DFT results

Crystal	Space group	Case	Theory	Result
tetragonal AsBBaIr₂	I4mm	+5.4% shear strain between [110] and [001]	MS-B86bl	electronic DOS in a window of about ±0.2 eV centered on the Fermi energy 0.277 states/eV per atom; strain energy per atom 6.987 meV atom⁻¹; shear stress 2.137 GPa
FeNiSe	P-3m1	-	r²SCAN+D3(BJ)+SOC	electronic DOS in a window of about ±0.2 eV centered on the Fermi energy 0.567 states/eV per atom; largest local spin magnetic moment μ_spin 2.947 μB; max. abs. orbital moment on a single atom 0.043 μB